2H-AlN, substitutional Pd on the Al site, charge -1, spin 1, about Cs symmetry, nucleus: Al with 4 N at 1.85 to 1.91 Å, 3.09 Å from the atom with the most spin, mean of 2 alike / DD-PBE0 on HSE06 geometries / ²⁷Al nuclear quadrupole coupling constant (NQCC): -4.54 MHz / net spin within the atom's Voronoi cell: 0.003 electrons
amorphous Ga-Zn-O with Ga:Zn = 2:1, Zn atom (bonded to 4 O; 3.40 Å from the defect) at an O vacancy holding two H (charge +2; as one H on metal and a hydroxyl; the missing O was bonded to 2 Ga and 1 Zn; nearest metals Ga at 1.7 Å, Zn at 2.0 Å, Ga at 2.5 Å, Zn at 2.9 Å and Ga at 3.1 Å) / r2SCAN (remark: not checked against measurements; a learned potential made the glass; includes a lasting rearrangement of the glass; without the cell's charged background, about 0.2 eV higher per unit of positive charge; with the core hole its sign may differ) / Zn 1s BE shift (initial state only) vs. mean Zn BE of the defect-free film: 0.02 eV / Zn 1s binding energy shift without final-state effects, relative to the same atom in the absence of the defect: -0.05 eV
monoclinic HfO2 in P21/c, C on O's site next to Sn on Hf's site, on the O site with 3 Hf neighbours at a mean 2.08 Å, net spin 0 μB at charge +2 and 1 μB at charge +1, in a metastable form at charge +1 / r2SCAN (remark: it has rearranged away from the named sites; one charge is never the lowest (negative U); this method missed its lab check) / E(2+/+) - E_VBM: 3.86 eV / E_CBM - E(2+/+): 0.73 eV
otherwise H-covered Ge(001)-2×1, reaction B2H6(g) → BH3* + BH3(g) (dissociative adsorption; one BH3 stays on the Ga atom) at the two atoms of one dimer (bare Ge and bare Ga), 2.56 nm² cell / HSE06-D3(BJ)//r2SCAN+rVV10 (remark: not checked against measurements) / adsorption energy before reaction (negative if bound): -0.44 eV / reaction energy ΔE, separated reactants → separated products: 0.66 eV
amorphous In-Ga oxide (In:Ga = 1:1), interstitial H (charge -1; with two electrons trapped on metals) / r2SCAN (remark: not checked against measurements; a learned potential made the glass; with the core hole its sign may differ; some sites may ionize in a larger cell; some sites aren't minima in HSE06; most sites include a lasting rearrangement of the glass; most sites are probably less stable than at charge +1) / spread (1σ) of the initial-state O 1s BE shift among 32 sites, each the average over O within 4 Å of the defect not in hydroxyls, relative to the same atoms in the defect-free structure: 0.11 eV
reaction Ti(CH3)2Cp2(g) + SiH3N(CH3)2(g) → TiSi(s) + 16/7 CpH(g) + HN(CH3)2(g) + H2(g) + 4/7 CH4(g) / ωB97M(2) with measured sublimation enthalpies and rev-vdW-DF2's formation energy of the solid (remark: the same calculation in ωB97M-V missed its lab check) / enthalpy change of the reaction at 298 K: 0.80 eV
alpha-quartz SiO2 in P3_221, no. 154, substitutional C on the Si site adjacent to substitutional S on the O site, charge -1, spin 1/2, about C1 symmetry, nucleus: S with 1 Si at 1.97 Å, part of the defect, 3.05 Å from the atom with the most spin / PBEsol on HSE06 geometries (remark: a lower, rearranged state exists) / ³³S NQCC: -16.2 MHz / net spin within the atom's Voronoi cell: 0.009 electrons
Ge(110), with one H on each top Ge atom, etch step (*Ge)(*GeH)2GeF + HF(g) → (*GeH)2GeF2 + *GeH (HF breaking the Ge-Ge back bond), 1.36 nm² cell / HSE06-D3(BJ)//r2SCAN+rVV10 with a ωB97M-V cluster correction (remark: not checked against measurements) / reactant adsorption energy (negative if bound): -0.38 eV / product energy minus the sum of the isolated reactant energies: -0.01 eV